Computed values

dinickel silicide (Ni2Si) (Pnma, #62), O atoms randomly occupying interstitial sites, defect-to-lattice-site ratio 3.1:100, frozen ions, orientationally averaged; PBEsol + Kubo-Greenwood (remark: not checked against measurements); residual resistivity 74.4 μΩ cm; residual resistivity per defect concentration 24 μΩ cm per % of sites
molybdenum (Mo) (Im-3m, #229), Si randomly substituted for Mo, defect-to-lattice-site ratio 3.0:100, frozen ions, orientationally averaged; LDA + Kubo-Greenwood on PBEsol geometries (remark: not checked against measurements); residual resistivity 19.2 μΩ cm; residual resistivity per defect concentration 6.4 μΩ cm per % of sites
cobalt (Co) (P6_3/mmc, #194), Si randomly substituted for Co, c = 12.0/100 per lattice site, FM starting guess, static ions, averaged over current directions, 1/ρ = 1/ρ_↑ + 1/ρ_↓; LDA + Kubo-Greenwood on PBEsol geometries (remark: not checked against measurements; spin mixing could raise it); residual resistivity 46.4 μΩ cm; residual resistivity per defect concentration 3.9 μΩ cm per % of sites
NbSi2 (P6222), randomly placed Nb vacancies, 12.2 per 100 lattice sites, or 37% of the Nb sites, atoms at rest, averaged over directions; PBEsol + Kubo-Greenwood (remark: not checked against measurements); residual resistivity 199 μΩ cm; residual resistivity per defect concentration 16 μΩ cm per % of sites
Al-Lu compound Al3Lu (Pm-3m, #221), Lu randomly substituted for Al, Al-site fraction 8%, overall site fraction 5.8/100, no phonons, direction-averaged; LDA + Kubo-Greenwood on PBEsol geometries (remark: not checked against measurements); residual resistivity 72.4 μΩ cm; residual resistivity per defect concentration 13 μΩ cm per % of sites
Mo3Si (Pm-3n), randomly placed Mo atoms on Si sites, 12.0 per 100 lattice sites, or 48% of the Si sites, atoms at rest, averaged over directions; LDA + Kubo-Greenwood on PBEsol geometries (remark: not checked against measurements); residual resistivity 70.9 μΩ cm; residual resistivity per defect concentration 5.9 μΩ cm per % of sites
ditantalum nitride (Ta2N) (P-3m1, #164), random distribution of tantalum vacancies, Ta-site fraction 9%, overall site fraction 6.1/100, no phonons, direction-averaged; PBEsol + Kubo-Greenwood (remark: not checked against measurements); residual resistivity 124 μΩ cm; residual resistivity per defect concentration 20 μΩ cm per % of sites
HfSi2 in the amorphous state, quenched from the melt, no thermal motion; LDA + Kubo-Greenwood on PBEsol geometries (remark: the same calculation in r2SCAN missed its lab check on glasses; such Si-rich glasses come out far too low; a learned potential made the glass); residual resistivity 157 μΩ cm
TiSi (Pnma), randomly placed Ti atoms on Si sites, 6.2 per 100 lattice sites, or 12% of the Si sites, atoms at rest, averaged over directions; LDA + Kubo-Greenwood on PBEsol geometries (remark: not checked against measurements; may be somewhat high, as the method gives the perfect crystal a resistivity too; the host has few or slow carriers, so it may be off severalfold; run without spin, though such a defect may be magnetic); residual resistivity 169 μΩ cm; residual resistivity per defect concentration 27 μΩ cm per % of sites
titanium disilicide (TiSi2) (Cmcm, #63), random distribution of titanium vacancies, Ti-site fraction 36%, overall site fraction 12.1/100, no phonons, direction-averaged; LDA + Kubo-Greenwood on PBEsol geometries (remark: not checked against measurements; a cell changed shape, which a film might not allow); residual resistivity 153 μΩ cm; residual resistivity per defect concentration 13 μΩ cm per % of sites
Mo-Al compound Mo3Al (Pm-3n, #223), random distribution of molybdenum vacancies, Mo-site fraction 16%, overall site fraction 12.0/100, no phonons, direction-averaged; r²SCAN + Kubo-Greenwood on PBEsol geometries (remark: not checked against measurements); residual resistivity 161 μΩ cm; residual resistivity per defect concentration 13 μΩ cm per % of sites
Al-W compound Al5W (P6_322, #182), Al randomly substituted for W, W-site fraction 38%, overall site fraction 6.2/100, no phonons, direction-averaged; LDA + Kubo-Greenwood on PBEsol geometries (remark: not checked against measurements); residual resistivity 92.4 μΩ cm; residual resistivity per defect concentration 15 μΩ cm per % of sites